PBEsol gives a (110) slab of TaNi₅ (C2/m) (12.8 Å thick) a work function Φ of 4.90 eV.
rSCAN predicts that Ga₂AlAsTe₂S (Cm) (remark: doubtful: it includes the strain energy of another functional's geometry) has a formation energy of -0.59 eV/atom.